{"formula": "unsupported 8-cation-layer (101) slab cleaved from ferroelectric o-HfO2 (Pca21)", "case": "polar axis ∥ c, biaxial strain ε = +3%, uncapped", "xc": "r2SCAN+rVV10", "remark": "not checked against measurements; it may have no barrier to the lower form; only metastable", "effective coordination number CN_eff for cation plane 1, starting from the surface with positive polarization charge": 4.8, "effective coordination number CN_eff for cation plane 2, starting from the surface with positive polarization charge": 6.3, "effective coordination number CN_eff for cation plane 3, starting from the surface with positive polarization charge": 6.5, "effective coordination number CN_eff for cation plane 4, starting from the surface with positive polarization charge": 6.3, "effective coordination number CN_eff for cation plane 5, starting from the surface with positive polarization charge": 6.3, "effective coordination number CN_eff for cation plane 6, starting from the surface with positive polarization charge": 6.9}